Simulation summary

bare Ge(100) p(2×2) surface with tilted dimers, surface Ge atom (bonded to 3 Ge, and to Si of the adsorbate; 0.4 Å below the adsorbate-free surface's top heavy atom; one of 2 alike) beside reacted Si2H6 (split into 2 × SiH3 (on Ge)), coverage 0.78 per nm²
functional: r2SCAN on r2SCAN+rVV10 geometries
remark: other products may be lower
Bader charge of Ge (ground state): -0.16 e
Bader charge of Ge (with the core hole, counting its charge): -0.66 e
range of the initial-state Ge 3d5/2 shifts over the like atoms (highest less lowest): 0.21 eV